At the GGA-PBEsol level, Sr2As2O2TeSe2 (C2/m) (remark: doubtful: the cell and its end members may not have kept one structure) shows an alloy formation enthalpy from the C2/m parent compounds Sr$_{2}$As$_{2}$O$_{2}$Te$_{3}$ and Sr$_{2}$As$_{2}$O$_{2}$Se$_{3}$ of 15.66 meV/atom.